## (101)-oriented α-cristobalite SiO2 with a single-silanol surface concentration of 4.9 × 10¹⁴ cm⁻², O atom (in Cl3HMoO2; bonded to H, O and Mo; donating an H bond to O) of the adsorbed product of the step O-MoCl4* + H2O2 → O-MoCl3(OOH)* + HCl (earlier: MoCl5 binds at O-H and loses Cl as HCl), θ = 0.61 nm⁻²
r2SCAN on r2SCAN+rVV10 geometries results
remark: the product may have lower forms; less sure, as electrons probably drifted into a level that the hole pulls down
Bader charge of O with the core hole (hole charge included): -0.44 e
number of electrons gained by the adsorbate on core-hole formation from Bader analysis, which overestimates the charge transfer: 0.20

## α-quartz GeO2 in P3121, interstitial H next to interstitial H, charge 0
DFT (r2SCAN) results
mean QTAIM charge q(O) of 2 atoms 2.3 Å from the centre of the defect: -1.27 e
mean QTAIM charge q(O) of 2 atoms 2.4 Å from the centre of the defect: -1.26 e
mean QTAIM charge q(Ge) of 2 atoms 2.6 Å from the centre of the defect: 2.53 e
mean QTAIM charge q(O) of 2 atoms 2.7 Å from the centre of the defect: -1.26 e
mean QTAIM charge q(Ge) of 2 atoms 2.9 Å from the centre of the defect: 2.52 e
mean QTAIM charge q(O) of 2 atoms 2.9 Å from the centre of the defect: -1.27 e

## hydroxylated monoclinic ZrO2 (-111) facet with 4.5 μ-OH groups per nm², O atom (in C11H19O2; bonded to C, and to Zr of the surface; accepting an H bond from O; one of 2 alike) of reacted 2,2,6,6-tetramethyl-3,5-heptanedione (enol) (split into C11H19O2 (on Zr) and H (on O)), θ = 0.56 nm⁻²
r2SCAN on r2SCAN+rVV10 geometries results
remark: other products may be lower
ground-state q_Bader(O): -1.28 e
Bader charge of O with the core hole (hole charge included): -0.77 e
number of electrons gained by the adsorbate on core-hole formation from Bader analysis, which overestimates the charge transfer: 0.19
full span of initial-state O 1s XPS shifts within the set of like atoms (highest − lowest): 0.08 eV

## amorphous InGaZnO4 with 6.9 OH per nm², O atom (in C2H6GaO; bonded to H and Ga, and to Ga of the surface; donating an H bond to O) of the adsorbed product of the step O-GaEt2* + H2O → O-GaEt(OH)* + C2H6 (earlier: GaEt3 binds at O-H and loses Et as C2H6), coverage 0.86 per nm²
r2SCAN on r2SCAN+rVV10 geometries results
remark: one small patch, and a learned potential made the glass; the surface is metastable, as it has a lower form; the product may have lower forms
ground-state q_Bader(O): -1.42 e
Bader charge of O with the core hole (hole charge included): -0.88 e
number of electrons gained by the adsorbate on core-hole formation from Bader analysis, which overestimates the charge transfer: 0.26

## F/a-HfO2 at 6.7 F atoms nm⁻², surface O atom (bonded to O and 3 Hf; 4.7 Å below the adsorbate-free surface's top heavy atom; one of 2 alike) beside reacted ClF3 (split into ClF2 (on Hf) and F (on Hf)), θ = 0.84 nm⁻²
r2SCAN on r2SCAN+rVV10 geometries results
remark: one small patch, and a learned potential made the glass; the surface is metastable, as it has a lower form; other products may be lower
ground-state q_Bader(O): -0.69 e
full span of initial-state O 1s XPS shifts within the set of like atoms (highest − lowest): 0.31 eV

## rhombohedral LaAlO3 in R-3c, F on O's site next to a vacancy of Al, charge -2, atom: O with 1 Al at 1.81 Å and 4 La at 2.39 to 2.75 Å, 2.1 Å from the defect
DFT (r2SCAN) results
O Bader charge q (ground state): -1.45 e
Bader charge difference Δq of O (defective minus pristine crystal): 0.10 e

## HfZrO4 in #7, pair made of scandium at the hafnium position and fluorine at the oxygen position (Sc_Hf–F_O), polar orthorhombic phase, alternating Hf/Zr (001) layers, charge state 0, O site coordinated by 2 Hf (2.04–2.13 Å) and 1 Zr (2.17 Å)
DFT (r2SCAN) results
mean QTAIM charge q(O) of 2 atoms 4.9 Å from the centre of the defect: -1.33 e

## hexagonal La2O3 in #164, pair made of zirconium at the lanthanum position and aluminum at the lanthanum position (Zr_La–Al_La), charge +1, atom: O with 1 Al at 1.80 Å, 1 Zr at 2.14 Å and 2 La at 2.47 Å, 1.8 Å from the defect
DFT (r2SCAN) results
O Bader charge q (ground state): -1.49 e
Bader charge difference Δq of O (defective minus pristine crystal): -0.13 e

## Si(111) surface with each topmost Si atom capped by one OH, O atom (in Cl2MoO2; bonded to Mo; accepting an H bond from O) of reacted MoO2Cl2 (split into Cl2MoO (on O) and O (on Si)), θ = 0.87 nm⁻²
r2SCAN on r2SCAN+rVV10 geometries results
remark: an idealized termination; other products may be lower; less sure, as electrons probably drifted into a level that the hole pulls down
Bader charge of O with the core hole (hole charge included): -0.56 e
number of electrons gained by the adsorbate on core-hole formation from Bader analysis, which overestimates the charge transfer: 0.31

## H-terminated 4H-SiC(000-1) (one H per surface C), O atom (in HO2; bonded to H and O) of reacted O2 (turned into HO2 (with H from the slab, on C)), θ = 1.02 nm⁻²
r2SCAN on r2SCAN+rVV10 geometries results
remark: other products may be lower
ground-state q_Bader(O): -0.70 e

## surface-hydroxylated anatase TiO2(001) (4.7 OH_t/nm²), surface O atom (bonded to Ti, and to Si of the adsorbate; accepting an H bond from O; 0.1 Å above the adsorbate-free surface's top heavy atom) beside the adsorbed product of the step O-H* + SiH3(NiPr2) → O-SiH3* + HNiPr2, θ = 0.78 nm⁻²
r2SCAN on r2SCAN+rVV10 geometries results
remark: the real surface's full reconstruction is left out; the product may have lower forms
ground-state q_Bader(O): -1.39 e
Bader charge of O with the core hole (hole charge included): -0.84 e

## a-Ta2O5 functionalized with OH at 4.7 groups/nm², surface O atom (bonded to H and Ta, and to Ti of the adsorbate; 2.1 Å below the adsorbate-free surface's top heavy atom) beside the adsorbed product of the step O-H* + O-Ti(NMe2)3* → (O)2Ti(NMe2)2* + HNMe2 (earlier: Ti(NMe2)4 binds at O-H and loses NMe2 as HNMe2), θ = 0.79 nm⁻²
r2SCAN on r2SCAN+rVV10 geometries results
remark: one small patch, and a learned potential made the glass; the surface is metastable, as it has a lower form; the product may have lower forms
ground-state q_Bader(O): -1.29 e
Bader charge of O with the core hole (hole charge included): -0.81 e

## β-Si3N4 (0001) with surface densities of 6.0 nm⁻² for NH2 and 6.0 nm⁻² for NH, O atom (in a molecule with no bond to the surface; bonded to C and Hf; O-C 1.42 Å, O-Hf 1.91 Å) of intact adsorbed Hf(OtBu)4, θ = 0.67 nm⁻²
r2SCAN on r2SCAN+rVV10 geometries results
ground-state q_Bader(O): -1.23 e
Bader charge of O with the core hole (hole charge included): -0.71 e
number of electrons gained by the adsorbate on core-hole formation from Bader analysis, which overestimates the charge transfer: 0.05

## beta-Ga2O3 in #12, pair made of a hydrogen interstitial and beryllium at the gallium position (H_i–Be_Ga), charge 0, on the Ga site with 4 O at 1.84 to 1.87 Å, atom: O with 1 Be at 1.69 Å and 3 Ga at 2.04 to 2.08 Å, 1.7 Å from the defect
DFT (r2SCAN) results
O Bader charge q (ground state): -1.43 e
Bader charge difference Δq of O (defective minus pristine crystal): -0.12 e

## hydroxylated wurtzite-phase ZnO(10-10) carrying 3.0 terminal and 3.0 bridging OH with 3.0 co-adsorbed H2O per nm², surface O atom (bonded to H and 3 Zn; donating an H bond to O; 1.6 Å below the adsorbate-free surface's top heavy atom) beside reacted MoF6 (turned into F6MoO (with O from the slab, on Zn)), θ = 0.75 nm⁻²
r2SCAN on r2SCAN+rVV10 geometries results
remark: other products may be lower
ground-state q_Bader(O): -1.35 e
Bader charge of O with the core hole (hole charge included): -0.86 e

## SnO2(110) (rutile), hydroxylated, with 4.7 terminal OH/nm² and 4.7 bridging OH/nm², surface O atom (bonded to H and Sn, and to Zn of the adsorbate; 0.1 Å above the adsorbate-free surface's top heavy atom; one of 2 alike) beside the adsorbed product of the step O-H* + O-ZnEt* → (O)2Zn* + C2H6 (earlier: ZnEt2 binds at O-H and loses Et as C2H6), θ = 0.78 nm⁻²
r2SCAN on r2SCAN+rVV10 geometries results
remark: the product may have lower forms
ground-state q_Bader(O): -1.26 e
Bader charge of O with the core hole (hole charge included): -0.83 e
full span of initial-state O 1s XPS shifts within the set of like atoms (highest − lowest): 0.16 eV

## cubic Y2O3, pair made of an oxygen vacancy defect and silicon at the yttrium position (Vac_O–Si_Y), charge +1, on the Y site with 6 O at 2.25 to 2.33 Å, atom: O with 1 Si at 1.73 Å and 3 Y at 2.37 to 2.51 Å, 1.7 Å from the defect
DFT (r2SCAN) results
O Bader charge q (ground state): -1.59 e
Bader charge difference Δq of O (defective minus pristine crystal): -0.12 e

## additional O atom in a-Pd80Si20, in one cell, at the highest saddle of the easiest endless path, with nearby atoms Si 1.73, Si 1.96, Pd 2.24, Pd 2.26, Pd 2.32 Å away
DFT (r2SCAN) results
remark: a learned potential made the glass
atoms-in-molecules (AIM) net charge on the O atom: -1.41 e
rough estimate of the partial volume of oxygen: 8.1 Å³
largest displacement of any host atom (here Pd): 0.57 Å

## tetragonal Ta4N5 in #87, one O atom captured by the Ta monovacancy, O surrounded by 3 Ta and 1 N, with matrix N pushed off the regular sites
DFT (r2SCAN) results
QTAIM atomic charge q(O): -1.24 e
QTAIM atomic basin volume of O: 12.5 Å³

## tetragonal HfSiO4 in #141, pair made of lanthanum at the hafnium position and fluorine at the oxygen position (La_Hf–F_O), in the q = 0 charge state
DFT (r2SCAN) results
Bader charge on a single O atom at 2.3 Å from the defect centre: -1.50 e
mean QTAIM charge q(O) of 2 atoms 2.5 Å from the centre of the defect: -1.50 e
mean QTAIM charge q(O) of 2 atoms 2.6 Å from the centre of the defect: -1.49 e
Bader charge on a single Si atom at 2.8 Å from the defect centre: 3.19 e
Bader charge on a single Hf atom at 3.0 Å from the defect centre: 2.73 e
mean QTAIM charge q(O) of 2 atoms 3.3 Å from the centre of the defect: -1.49 e

## TiN(100) (clean surface), O atom (in C3H7O; bonded to C, and to Ti of the surface) of the adsorbed product of the step Ti(OiPr)4 → Ti(OiPr)3* + OiPr*, θ = 0.86 nm⁻²
r2SCAN on r2SCAN+rVV10 geometries results
remark: not fully relaxed in its magnetic state; the product may have lower forms; the hole is probably overscreened in this small cell
Bader charge of O with the core hole (hole charge included): -0.73 e
number of electrons gained by the adsorbate on core-hole formation from Bader analysis, which overestimates the charge transfer: 0.52

## clean Rh(111), O atom (in C3NiO3; bonded to C; O-C 1.14 Å) of the adsorbed product of the step Ni(CO)4 → Ni(CO)3* + CO*, θ = 1.01 nm⁻²
r2SCAN on r2SCAN+rVV10 geometries results
remark: the product may have lower forms; a charge-transfer final state, so the main line may lie higher
Bader charge of O with the core hole (hole charge included): -0.70 e
number of electrons gained by the adsorbate on core-hole formation from Bader analysis, which overestimates the charge transfer: 0.90

## Cu2O(111) (clean surface), O atom (bonded to H and C; donating 2 H bonds to O) of intact adsorbed acetylacetone (enol), θ = 0.81 nm⁻²
r2SCAN on r2SCAN+rVV10 geometries results
remark: another termination may be more stable; the surface is metastable, as it has a lower form; includes a rearrangement of the slab
ground-state q_Bader(O): -1.25 e

## tetragonal ZrSiO4 in #141, pair made of an oxygen vacancy defect and fluorine at the oxygen position (Vac_O–F_O), charge -1, atom: O with 1 Si at 1.60 Å and 2 Zr at 2.04 to 2.70 Å, 4.2 Å from the defect
DFT (r2SCAN) results
O Bader charge q (ground state): -1.49 e
Bader charge difference Δq of O (defective minus pristine crystal): -0.01 e